DFT results

Q: What does r2SCAN-D4//ωB97X-D3(BJ) give for the product complex of the gas-phase reaction Si(CH3)2(N(CH3)2)2 + SiH(OSiH3)3 → SiH(CH3)2(N(CH3)2) + Si(OSiH3)3(N(CH3)2) (singlet; second reactant: a molecular model of a hydride; surface modeled: silica) (remark: not checked against measurements)?
A: The relative enthalpy at 298 K (vs. separated reactants) is -33.2 kJ mol⁻¹.

Task: estimate the PBE0-D3(BJ)//ωB97X-D3(BJ) result for the reactant-complex minimum on the gas-phase potential energy surface for HfI₄ + Si(OH)(NH₂)₃ → Hf(OSi(NH₂)₃)I3 + HI (singlet; second reactant: a molecular model of a silanol on nitride; surface modeled: silicon nitride) (remark: not checked against measurements).
Answer: relative enthalpy at 298 K (vs. separated reactants) -133.4 kJ mol⁻¹

Task: estimate the PBE0-D3(BJ)//ωB97X-D3(BJ) result for the precursor complex for gas-phase conversion of MoOCl₄ and SiH₃OH into MoO(OSiH₃)Cl₃ and HCl (singlet; second reactant: a molecular model of a lone silanol, in its smallest model; surface modeled: silica) (remark: not checked against measurements).
Answer: relative enthalpy at 298 K (vs. separated reactants) -51.7 kJ mol⁻¹

Task: estimate the ωB97M-V//ωB97X-D3(BJ) result for the product complex for the gas-phase ligand-exchange reaction MoOF₄ + SiH(CH₃)₃ → MoH(O)F₃ + SiF(CH₃)₃ (singlet state) (remark: not checked against measurements).
Answer: relative enthalpy at 298 K (vs. separated reactants) -87.7 kJ mol⁻¹

Task: estimate the PW6B95-D3(BJ)//ωB97X-D3(BJ) result for the entrance-channel complex of the gas-phase Rh(CH₂CHCH₂)(CO) + HI → RhH(CH₂CHCH₂)I(CO) oxidative addition (singlet state) (remark: not checked against measurements).
Answer: relative enthalpy at 298 K (vs. separated reactants) -79.2 kJ mol⁻¹

Q: What does r2SCAN-D4//ωB97X-D3(BJ) (ωB97X-V for some structures) give for an intermediate complex in the ligand exchange MoOF₄ + AlH(CH₃)₂ → MoH(O)F₃ + Al(CH₃)₂F in the gas phase (singlet spin state, old bonds retained alongside the new) (remark: not checked against measurements)?
A: The relative enthalpy at 298 K (vs. separated reactants) is -141.8 kJ mol⁻¹.

Q: What does PBE0-D3(BJ)//ωB97X-D3(BJ) give for the reactant complex of the gas-phase reaction Si(CH3)3(N(CH3)2) + Si(OH)(OSiH3)3 → Si(OH)(CH3)3 + Si(OSiH3)3(N(CH3)2) (singlet; second reactant: a molecular model of a lone silanol; surface modeled: silica) (remark: not checked against measurements)?
A: The relative enthalpy at 298 K (vs. separated reactants) is -55.1 kJ mol⁻¹.

Task: estimate the PW6B95-D3(BJ)//ωB97X-D3(BJ) result for the reactant complex of the gas-phase ligand exchange Si(CH3)3(N(CH3)2) + AlCl3 → SiCl(CH3)2(N(CH3)2) + Al(CH3)Cl2 (singlet state) (remark: not checked against measurements).
Answer: relative enthalpy at 298 K (vs. separated reactants) -171.4 kJ mol⁻¹

Q: What does ωB97M-V//ωB97X-D3(BJ) give for the precursor complex for gas-phase conversion of MoCl₅ and C₆H₅OH into Mo(OC₆H₅)Cl₄ and HCl (doublet; second reactant: a molecular model of a phenolic hydroxyl; surface modeled: an oxidised carbon mask, or a resist) (remark: not checked against measurements)?
A: The relative enthalpy at 298 K (vs. separated reactants) is -53.5 kJ mol⁻¹.

Q: What does PW6B95-D3(BJ)//ωB97X-D3(BJ) give for an intermediate complex in the ligand exchange HfI₄ + Al(CH₃)₃ → Hf(CH₃)I₃ + Al(CH₃)₂I in the gas phase (singlet spin state, old bonds retained alongside the new) (remark: not checked against measurements)?
A: The relative enthalpy at 298 K (vs. separated reactants) is -78.0 kJ mol⁻¹.

Q: What does PBE0-D3(BJ)//ωB97X-D3(BJ) give for the reactant complex of the gas-phase reaction CoCp(CO) + Si(CH3)(OSiH3)3 → Co(Si(OSiH3)3)(CH3)Cp(CO) (triplet; second reactant: a molecular model of a methyl; surface modeled: a low-k organosilicate) (remark: not checked against measurements)?
A: The relative enthalpy at 298 K (vs. separated reactants) is -34.3 kJ mol⁻¹.

Q: What does ωB97M-V//ωB97X-D3(BJ) give for the product complex of the gas-phase abstraction AlH(CH3)2 + O → Al(CH3)2 + OH (triplet) (remark: not checked against measurements)?
A: The relative enthalpy at 298 K (vs. separated reactants) is -272.5 kJ mol⁻¹.

Q: What does PW6B95-D3(BJ)//ωB97X-D3(BJ) give for the product complex of the gas-phase reaction Hf(CH3)2Cp2 + Si(NH2)4 → Hf(NHSi(NH2)3)(CH3)2Cp + CpH (singlet; second reactant: a molecular model of an amino group; surface modeled: silicon nitride) (remark: not checked against measurements)?
A: The relative enthalpy at 298 K (vs. separated reactants) is 23.9 kJ mol⁻¹.

Q: What does PW6B95-D3(BJ)//ωB97X-D3(BJ) give for the reactant complex for gas-phase abstraction from WO₂Cl₂ by SiH₃ to give WO₂Cl and SiH₃Cl (S = 1/2) (remark: not checked against measurements; strong spin-orbit coupling is left out)?
A: The relative enthalpy at 298 K (vs. separated reactants) is -33.2 kJ mol⁻¹.

Q: What does PW6B95-D3(BJ)//ωB97X-D3(BJ) give for the product complex for WF₆ + SiH(NH₂)₃ → WHF₅ + SiF(NH₂)₃ in the gas phase (singlet; second reactant: a molecular model of a hydride on nitride; surface modeled: silicon nitride) (remark: not checked against measurements)?
A: The relative enthalpy at 298 K (vs. separated reactants) is -96.5 kJ mol⁻¹.

Task: estimate the PW6B95-D3(BJ)//ωB97X-D3(BJ) result for the initial complex of MoO₂F₂ with AlH(CH₃)₂ on the gas-phase ligand-exchange pathway to MoH(O)₂F + Al(CH₃)₂F (singlet state) (remark: not checked against measurements).
Answer: relative enthalpy at 298 K (vs. separated reactants) -136.6 kJ mol⁻¹